First-principles data

Within DFT-PBE, orthorhombic AuTe2I (Pmma) (+1.2% equibiaxial strain in (001)) is found to have an energy relative to the unstrained structure of 1.704 meV per atom and a mean in-plane stress σ∥ (positive = tensile) of 0.674 GPa. In3P2As (P3m1) (+2% biaxial strain in the (0001) plane, other dimensions held) was studied in SevenNet-0 (machine-learned potential), where its energy relative to the unstrained structure equals 8.005 meV per atom and its mean in-plane stress σ∥ (positive = tensile) equals 2.143 GPa. trigonal Ge5Si (P3m1) (-1% equibiaxial strain in (0001)) was studied in PET-MAD-S 1.6 (machine-learned potential), where its energy relative to the unstrained structure equals 2.217 meV per atom and its mean in-plane stress σ∥ (positive = tensile) equals -1.592 GPa. monoclinic Ni5Ge3 (C2/c) (-3% equibiaxial strain in (100)) was studied in PET-MAD-S 1.6 (machine-learned potential), where its energy relative to the unstrained structure equals 15.85 meV per atom and its mean in-plane stress σ∥ (positive = tensile) equals -7.326 GPa. hexagonal ordered Mo0.5W0.5S2 (P-6m2) (+2% equibiaxial strain in (0001)) was studied in DFT (LDA), where its energy relative to the unstrained structure equals 12.10 meV per atom and its mean in-plane stress σ∥ (positive = tensile) equals 5.765 GPa. Within DFT-PBEsol, monoclinic NbLiO2S (Cc) (+2.25% biaxial strain in (001), no Poisson relaxation) is found to have an energy relative to the unstrained structure of 7.897 meV per atom and a mean in-plane stress σ∥ (positive = tensile) of 4.381 GPa. Within DFT-PBE, trigonal ordered Cd0.5Zn0.5S (P3m1) (+4.5% equibiaxial strain in (0001)) is found to have an energy relative to the unstrained structure of 27.54 meV per atom and a mean in-plane stress σ∥ (positive = tensile) of 4.192 GPa. Within MACE-MPA-0 (machine-learned potential), cubic Co4WNb (F-43m) (-2.25% strain applied along the [110] axis) is found to have an energy relative to the unstrained structure of 4.736 meV per atom and a σ (uniaxial, tension positive) of -5.471 GPa.